{"compound": "Pd4Ga3Si", "space_group": "R3", "method": "GGA-PBEsol", "density of states within about 0.2 eV of the Fermi level [states/eV per atom]": 0.208}
{"compound": "MnTe", "space_group": "Fm-3m", "system": "no spin", "method": "TPSS", "density of states within about 0.4 eV of the Fermi level [states/eV per atom]": 2.401}
{"compound": "Pb2AlNbO6", "space_group": "P4/mmm", "system": "+2% biaxial strain in the (100) plane", "method": "GGA-PBE", "lattice constant c [Å]": 8.049, "density [g/cm³]": 8.139, "mean distance to the nearest neighbour [Å]": 2.118, "shortest distance from Nb to its first shell of neighbours [Å]": 1.966, "longest distance from Nb to its first shell of neighbours [Å]": 2.032, "strain normal to the (100) plane [%]": -1.332}
{"compound": "stannite Cu2ZnGeTe4", "system": "+2.4% biaxial strain in the (001) plane, other dimensions held", "method": "PBE+D3(BJ)", "energy relative to the unstrained cell [meV/atom]": 10.55, "mean in-plane stress, positive in tension [GPa]": 2.383}